Q: What does MS-PBEl give for HfPtO4 [Cmmm] (started as Cmmm) (remark: doubtful: it includes the strain energy of another functional's geometry)?
A: The relative total energy (I41md phase taken as zero) is -17.40 meV atom⁻¹.